First-principles data

PBE predicts that rock-salt ZrC in Fm-3m has an electronic density of states near the Fermi level (within about 0.4 eV) of 0.163 states/eV per atom, an unscreened plasma energy averaged over polarisation directions of 3.136 eV and a ρ × λ (directional average) of 31.87 10⁻¹⁶ Ω m².

r2SCAN gives hafnium on the titanium site (site 3 of 3) in tetragonal Ti5NbRu6 in I4/mmm, tetragonal (20% Hf doping) an electronic density of states near the Fermi level (within about 0.4 eV) of 0.453 states/eV per atom.

LDA predicts that Ti2CSn MAX phase in P63/mmc has an electronic density of states near the Fermi level (within about 0.4 eV) of 0.469 states/eV per atom.

r2SCAN gives monoclinic Ta2WCN2 in Pm, monoclinic an electronic density of states near the Fermi level (within about 0.4 eV) of 0.144 states/eV per atom.